DFT results

InGaZnO₄ in a low-density amorphous state at 4.75 g/cm³, O atom (bonded to 2 In and 1 Zn; 2.93 Å from the defect) at interstitial H (charge +1; as a hydroxyl; nearest metals In at 2.5 Å, In at 2.5 Å, Zn at 2.6 Å, In at 2.7 Å and In at 2.7 Å) by r²SCAN (remark: such values missed their lab check; a learned potential made the glass) => ¹⁷O C_Q 4.83 MHz, electric-field-gradient (EFG) asymmetry η 0.26
reaction IrF₃(NH₂)(g) + e⁻ → IrF₃(g) + NH₂⁻(g) by CCSD(T)//ωB97X-D3(BJ) (remark: not checked against measurements) => thermochemical threshold at 0 K 2.38 eV
OsO⁻ formation by electron attachment to gas-phase OsOCl with loss of a neutral chlorine atom by PBE0-D3(BJ)//ωB97X-D3(BJ) (remark: not checked against measurements) => thermochemical threshold at 0 K 2.57 eV
free-standing (110) slab of polar orthorhombic (Pca21) HfO₂ with 8 cation layers, bulk P ∥ c, 1×2 cell, adsorbate-free by r²SCAN+rVV10 (remark: not checked against measurements) => E_surf (mean of both faces) 2.07 J/m2, energy above the bulk monoclinic (P21/c) polymorph 634.9 meV per cation, bulk energy of the parent phase with respect to monoclinic P21/c bulk 44.8 meV per cation, absolute vacuum-level difference between the two surfaces 0.00 eV
ZnO:Mg (33.3 cat%), layered hexagonal structure with the layers fixed flat, film constrained in plane to the (0001) net of the wurtzite phase, equibiaxial strain +1%, alloy modeled by one Zn₃₂Mg₁₆O₄₈ SQS by r²SCAN+rVV10 => cell volume normalized per cation site 21.35 Å3, lattice parameter ratio c/a 1.409, average in-plane stress (positive = tensile, negative = compressive) -17.3 GPa
La-substituted Al₀.₇₅Sc₀.₂₅N in the zinc blende structure, with a La cation site fraction of 12.5%, zero pressure, one Al₃₀Sc₁₂La₆N₄₈ SQS by LDA (remark: the same calculation in HSE06 missed its lab check) => calculated VBM–CBM gap (counting any defect levels) 2.15 eV
germanium-silicon bond oxidation by an aqueous etchant of H₂O₂ plus HF in the Ge(SiH₃)(OH)₂-SiH₃ cluster used to model SiGe, +3 explicit H2O, [preassociated etchant] = 1 M, stepwise oxidation by PBE0-D3(BJ)/SMD//B3LYP-D4 (remark: this method missed its lab check; no saddle was found, so a constrained structure stands in for it) => Gibbs energy of the Si–O bond-forming transition state TS4 referenced to infinitely separated reactants at 25 °C 35.4 kJ mol⁻¹
wurtzite gallium mononitride, Si_{Ga}, charge state +1, C_3v symmetry by HSE06 at r²SCAN's lattice => average Si–N bond length over 4 bonds to the defect Si 1.783 Å
gas-phase dissociative electron attachment e⁻ + InMe2Cl → InMeCl + CH3⁻ by r²SCAN-D4//ωB97X-D3(BJ) (remark: not checked against measurements) => thermochemical threshold at 0 K 2.51 eV
tetragonal Hf₀.₅Zr₀.₅O₂ (P42/nmc) with cation sites 6.25% occupied by Al and O sites 1.56% vacant for compensation and 3.12% vacant uncompensated, zero pressure, one Hf₁₅Zr₁₅Al₂O₆₁ SQS by LDA (remark: the same calculation in r2SCAN+rVV10 missed its lab check; the cell is held, and may deform if free; functionals disagree widely) => mean strain-clamped static permittivity, electronic plus ionic 47.0, ε_min^S (static, smallest principal value) 20.3, intermediate principal value of the clamped static dielectric tensor 49.6, highest principal component of the static clamped-strain permittivity 71.2
thermal ALD of RhSi on Si-terminated MnP-type RhSi(011) (axes b < a < c) from Rh(acac)(CO)2, then SiHCl3, then H2, doses: 10 Pa for 2 s then 100 Pa for 10 s then 100 Pa for 10 s, with 5 s purges, acac: acetylacetonate by a mean-field microkinetic model on RPBE//rev-vdW-DF2 (worse than guessing on published processes) (remark: this model missed its lab check; growth from the precursor alone may be false; the precursor already loosens a ligand as it lands; the model has no sink for the precursor's carbon, so any that stays limits growth; some by-products' volatility is assumed; self-limited growth, off the film's composition) => net areal density of Rh atoms added per cycle at 300 °C 1.9 atoms/nm², net areal density of Si atoms added per cycle at 300 °C 0.093 atoms/nm², net areal density of Rh atoms added per cycle at 400 °C 5.9 atoms/nm², net areal density of Si atoms added per cycle at 400 °C 0.76 atoms/nm²
the gas-phase dissociative electron attachment e⁻ + HMe-amd → CH3NHC(CH3)NCH2⁻ + H, parent molecule: N,N'-dimethylacetamidine by ωB97M-V//ωB97X-D3(BJ) (remark: not checked against measurements) => thermochemical threshold at 0 K 3.59 eV
intermediate of the gas-phase ligand exchange Mo(CH2CHCH2)Cp(CO)2 + AlCl3 → Mo(CH2CHCH2)Cl(CO)2 + AlCpCl2, singlet state, after bond formation but before bond cleavage by ωB97X-D3(BJ) => entropy difference ΔS vs. free reactants (298 K, 1 bar) -181.6 J/(mol K), molybdenum–chlorine interatomic distance for the additional bond joining the reactants 2.66 Å, Mo-Cl Mayer bond order (extra bond between the reactants) 0.40, sum of Hirshfeld atomic charges Σq over the fragment from reactant 1 0.10 e
elementary step SiI₃* → SiI₂* + I* at the Ni/Si-terminated (111) surface of NiSi by harmonic transition-state theory on optB88-vdW//rev-vdW-DF2 (remark: the same calculation in rev-vdW-DF2 missed its lab check on barriers) => log10 of the forward rate constant in s⁻¹ at 200 °C 12.3, log10 of the forward rate constant in s⁻¹ at 300 °C 12.3, log10 of the forward rate constant in s⁻¹ at 400 °C 12.4
gaseous Fe(CO)3(NH3)⁺, quartet, cation of: amminetricarbonyliron by B2GP-PLYP-D3(BJ)//ωB97X-D3(BJ) (remark: a ground state's spin is unsure) => electronic energy of the S = 1/2 state relative to the S = 3/2 state -0.08 eV
gas-phase ion-pair formation e⁻ + iPrNH2 → iPr⁺ + NH2⁻ + e⁻, parent molecule: isopropylamine by CCSD(T)//ωB97X-D3(BJ) (remark: not checked against measurements) => thermochemical threshold at 0 K 10.29 eV
aqueous-phase Si–N bond cleavage by H2O in the silicon nitride model cluster Si(OH)₃-NH₂, 1 further explicit water, in pure water, associative path by ωB97M-V/SMD//B3LYP-D4 (remark: this method missed its lab check; ωB97M-V's Si-N barriers are far below those from measured etch rates) => Gibbs free energy barrier at 25 °C (largest rise from the reactants or any preceding minimum) 67.7 kJ mol⁻¹, decadic logarithm of the Eyring–Polanyi rate per bond in s⁻¹ at 25 °C in neat water 0.9
gaseous SiH3(NHMe)⁺, doublet, cation of: (methylamino)silane by ωB97X-D3(BJ) => zero-point energy 2.123 eV
praseodymium-doped tetragonal ZrO₂ (space group P42/nmc) with Pr on 6.25% of its cation sites and compensating vacancies on 1.56% of its O sites, zero pressure, one Zr₃₀Pr₂O₆₃ SQS by r²SCAN+rVV10 (remark: this method missed its lab check) => mean strain-clamped static permittivity, electronic plus ionic 49.0, ε_min^S (static, smallest principal value) 20.7, intermediate principal value of the clamped static dielectric tensor 59.4, highest principal component of the static clamped-strain permittivity 67.0
SiO₂(101) (α-cristobalite, single SiOH: 4.9 nm⁻²), C atom (in a molecule with no bond to the surface; bonded to H, 2 C and Hf; one of 8 alike) of intact adsorbed Hf(MeCp)2Me(OMe), surface coverage 0.61 nm⁻² by PBEsol ΔSCF on r²SCAN+rVV10 geometries (remark: its lab check passed, but had no case like this) => C 1s core-electron binding energy (CEBE) from the adsorbate-free substrate's vacuum level on a scale anchored to one measured line 290.04 eV
the gas-phase dissociative ionization e⁻ + AsO2Cl → AsOCl⁺ + O + 2 e⁻ by PBE0-D3(BJ)//ωB97X-D3(BJ) (remark: not checked against measurements) => thermochemical threshold at 0 K 13.34 eV
gas-phase ion-pair formation e⁻ + VO(OMe)3 → V(OMe)3⁺ + O⁻ + e⁻ by PBE0-D3(BJ)//ωB97X-D3(BJ) (remark: not checked against measurements) => thermochemical threshold at 0 K 11.12 eV
indium monoarsenide (P6₃mc, #186), four-layer cubic inclusion on (0001), both boundaries taken together by PBEsol on r²SCAN geometries => −eΔφ across the fault, going toward the cation face (φ = electrostatic potential) -0.029 eV
*MoO₂(CH₃)Br + *H → *MoO₂Br + *CH₄ on Mo(110) by RPBE//rev-vdW-DF2 (remark: only an estimate, as no saddle converged) => transition-state energy relative to the separately adsorbed reactants 1.58 eV